Computed values

Task: estimate the r2SCAN result for W at the Σ11 (332)[1-10] symmetric tilt grain boundary in fcc Cu (substituting on the most open Cu site, one solute atom per 1.20 nm²) (remark: this method missed its lab check).
Answer: solute segregation energy, referenced to a substitutional site in bulk Cu (negative values favour segregation) -0.21 eV